Computed values

- FePt2Ni in #123: PET-OMat-S (machine-learned potential) (remark: doubtful: the cell and its end members may not have kept one structure) energy of mixing ΔE_mix (reference states: Ni3Fe and Pt3Fe, both in space group Pm-3m) -45.82 meV atom⁻¹